Q: What does mBEEF give for KScSe₂ [R3̄m]?
A: The volume is 26.6 Å³ per atom.